Simulation summary

With PBEsol, we obtain for L10 PdPt in P4/mmm a ρ × λ parallel to the c axis of 4.512 10⁻¹⁶ Ω m².
Calculations on tetragonal CuIr in P4/mmm with PBEsol yield a ρ × λ parallel to the c axis of 5.387 10⁻¹⁶ Ω m² and a ΔE_mix vs. Fm-3m Ir and Fm-3m Cu of 283.3 meV/atom.
Calculations on trigonal Co2RuAl3 in P-3m1 with PBEsol yield a ρ × λ parallel to the c axis of 14.99 10⁻¹⁶ Ω m² and a mixing enthalpy with respect to Pm-3m RuAl and Pm-3m CoAl of -13.15 meV/atom.
With PBEsol, we obtain for rhombohedral Be5Cd in R32 a ρ × λ parallel to the c axis of 30.87 10⁻¹⁶ Ω m².
Calculations on tetragonal ordered Sn0.5Si0.5 in I-4m2 with PBEsol yield a ρ × λ parallel to the c axis of 7.932 10⁻¹⁶ Ω m² and a ΔE_mix vs. I41/amd Sn and I41/amd Si of 195.7 meV/atom.
With PBEsol, we obtain for rhombohedral HfRu in R-3m a ρ × λ parallel to the c axis of 19.98 10⁻¹⁶ Ω m².
Calculations on IrO2 in P42/mnm with PBE yield a ρ × λ parallel to the c axis of 15.97 10⁻¹⁶ Ω m².
With PBE, we obtain for tetragonal RuPt in P4/mmm a ρ × λ parallel to the c axis of 3.406 10⁻¹⁶ Ω m².